Calculated properties

HSE06 at r²SCAN's lattice predicts that a pair made of a Sr-for-Hf substitution and a N-for-O substitution (SrHf–NO) in baddeleyite-type HfO$_{2}$ (charge state +2, 3-fold coordinated O site, C1 symmetry) has a bond length N-O (the shortest at the defect, 96-site cell, one k-point) of 1.325 Å.